First-principles data

1. Ba2ZrSnO6 (P4/mmm): DFT (PBE) cell volume per atom 15 Å^3/atom